Calculated properties

formula	symmetry	case	functional	result
PtCu	Amm2, No. 38	-	DFT-PBEsol	average nearest-neighbor distance 2.557 angstrom; lattice constant a 2.657 angstrom; unit-cell parameter b 2.635 angstrom; unit-cell parameter c 8.104 angstrom; Pt-site bond length averaged over the 10 nearest neighbours 2.627 angstrom
ordered In0.5Al0.5N	P3m1, No. 156	(0001) biaxial strain, ε∥ = +1.6%, ε⊥ = 0	DFT-PBEsol	average nearest-neighbor distance 1.971 angstrom; minimum distance from In to its nearest neighbors 2.113 angstrom; longest In bond length in the first coordination shell 2.195 angstrom
ordered Hf1.5Ti0.5N	Amm2, No. 38	uniaxial ε_[001] = +2.4%, ε⊥ = 0	DFT-PBEsol	average nearest-neighbor distance 2.174 angstrom; minimum distance from N to its nearest neighbors 2.112 angstrom; longest N bond length in the first coordination shell 2.260 angstrom
Sc4HfGeSi2O14	Cm	on the lattice of In4HfGeSi2O14	DFT (r2SCAN)	average nearest-neighbor distance 1.798 angstrom; Sc-site bond length averaged over the 6 nearest neighbours 2.179 angstrom